DFT results

We ran r2SCAN+U on Mn4O3F2 (Pmma) and found that its V/N is 12.9 Å3/atom.
When Mg2TeS (Cmmm) is calculated with PBE, the V/N is 29.5 Å3/atom.
We ran r2SCAN on Pb2Os(CN)4 (I4/mmm) and found that its V/N is 22.4 Å3/atom.
We ran r2SCAN on Na2(BF4)F (P2/c) and found that its V/N is 14.1 Å3/atom.
We ran r2SCAN on Cs2Be2O3 (P21/c) and found that its V/N is 20.6 Å3/atom.
When LiEuN (P42/mmc) is calculated with r2SCAN, the V/N is 16.4 Å3/atom.
When ScPt2Si2 (Pbcm) is calculated with r2SCAN, the V/N is 15.5 Å3/atom.
When Ba3SeCl4 (I4/mcm) is calculated with PBE, the V/N is 31.1 Å3/atom.